{"formula": "reaction Ru(chd)(CO)3* → Ru(CO)3* + chd* on Ru(10-15) precovered with 5.9 CO per nm²", "case": "1.69 nm² cell, chd: 1,3-cyclohexadiene", "xc": "harmonic transition-state theory on RPBE//rev-vdW-DF2", "remark": "the barrier may be far too high, as the path may not begin at the reactant's lowest pose; any barrier to entering the layer is left out; may be too fast, as any rise to the separated fragments isn't counted; DFT didn't follow the whole path", "log10 of the reaction probability per collision from the gas (300 °C, if the layer doesn't block it)": -19.9}